Within r2SCAN meta-GGA, α-Zr2N2S is found to have a DOS effective mass of electrons m_de of 0.74 m₀, a lightest principal electron mass of 0.35 m₀, an electron effective mass in the heaviest direction of 0.84 m₀, an energy of the next band above the CBM at the same k-point, relative to the CBM of 1.94 eV, a DOS effective mass m_d* for holes of 0.48 m₀ and a smallest principal effective mass of holes of 0.41 m₀.